Measurements on undoped Cs2SnBr3I3 (cubic, Fm-3m) find a band gap of 1.43 eV.
Q: What does PBE give for a S atom occupying a Br lattice site (S_Br) (site 2 of 2) in Cs2SnBr3I3 (Fmm2) (sublattice concentration 1/12)?
A: The theoretical widest DOS gap near the Fermi level EF is 0.667 eV and the theoretical highest occupied to lowest unoccupied eigenvalue gap is 0.000 eV.

Q: What does PBE give for a neutral Cu interstitial in alpha-CsHF2 (I4/mcm) (32-atom cell)?
A: The theoretical widest DOS gap near the Fermi level EF is 2.343 eV and the theoretical highest occupied to lowest unoccupied eigenvalue gap is 0.982 eV.